r2SCAN predicts that the rhombohedral Mo2N5Rb3 (10-11) surface (R-3c, rhombohedral) (remark: perhaps lowered by a distortion) has a surface energy of 0.69 J m-2.

r2SCAN gives cubic PdSi2 (Fm-3m, cubic) a cell volume per atom of 16.0 Å³/atom.

r²SCAN+rVV10 gives LiBiTe2 (I41/amd) a ρ of 6.61 g/cm3, a formation energy with respect to competing phases of 47 meV per atom and a cohesive energy of the solid of 2.86 eV atom⁻¹.

rev-vdW-DF2 predicts that Sn3I4Cl2 (Pnma) has a cell volume per atom of 34.5 Å³/atom.